DFT results

formula, symmetry, case, theory, remark, result
Ir-Co compound Ir3Co4, I4/mmm, "(001) surface plane, d_slab = 12.2 Å", DFT-PBEsol, -, workfunction 5.6 eV
Ca2In2S5 (calcium indium sulfide), P-3m1, "sheet, 1L", HSE06+D3, -, energy of cleavage 0.2 J m⁻²
SrLaCu2Sb2 (strontium lanthanum copper antimonide), P-3m1, "(11-20) surface plane, d_slab = 4.4 Å", DFT (LDA), -, electronic DOS in a window of about ±0.2 eV centered on the Fermi energy 0.709 states/eV per atom
Ti-Ru-Zn compound Ti5Ru4Zn, P4/mmm, "(101) surface plane, d_slab = 9.0 Å", DFT-PBEsol, -, γ_surf 3.0 J m⁻²
Ti-Mo-Ir compound Ti3MoIr2, Cmmm, "(100) surface plane, d_slab = 8.7 Å", DFT-r2SCAN, -, mean nearest-neighbor separation 2.628 Å; slab thickness d between the centres of the outermost atoms 6.727 Å; min. internuclear distance 2.543 Å
ordered Cs0.75Rb0.25GdSe2, R-3m, -, DFT-PBEsol, -, magnetic moment 1.8 Bohr magnetons per atom
Pb7Se4Te3, Cm, "iodine-for-selenium substitution (I_Se) (site 2 of 4), 1-in-12 replacement", DFT-HSE06, doubtful: it includes the strain energy of another functional's geometry, ΔE_sub 0.7 eV
InNH5OF4, P-1, -, GW (G₀W₀@r2SCAN), -, calculated widest gap in the density of states around EF 8.646 eV; calculated gap between the highest occupied and lowest unoccupied levels 8.646 eV